Calculated properties

rev-vdW-DF2 predicts that substitutional Sb on the Se site in freestanding 2H-MoSe2 monolayer has a most stable charge state for EF at midgap of -1 e.
rev-vdW-DF2 predicts that substitutional Hf on the Te site in freestanding 2H-MoTe2 monolayer has a most stable charge state for EF at midgap of 0.00 e.
dielectric-dependent range-separated hybrid r²SCAN gives substrate-free 1L 2H-WSe2 with one Mg adatom a most stable charge state for EF at midgap of 0.00 e, an upper limit of the stable charge-state range of 1 e and a stable charge state, min. of 0.00 e.
rev-vdW-DF2 predicts that a vacancy of S beside a vacancy of S across the layer in free-standing monolayer 2H-MoS2 has a most stable charge state for EF at midgap of 0.00 e.
HSE06 gives Ge on Se's site in free-standing monolayer 1T-PtSe2 (remark: a charge is only barely stable) a most stable charge state for EF at midgap of 0.00 e, an upper limit of the stable charge-state range of 1 e and a stable charge state, min. of -1 e.
r²SCAN+rVV10 gives Cl on S's site in free-standing monolayer 1T-SnS2 a most stable charge state for EF at midgap of 1 e.
rev-vdW-DF2 gives substitutional Sb on the B site next to V_N in suspended monolayer h-BN a most stable charge state for EF at midgap of 0.00 e.
r²SCAN+rVV10 gives substitutional Ag on the W site in freestanding 2H-WS2 monolayer a most stable charge state for EF at midgap of 0.00 e.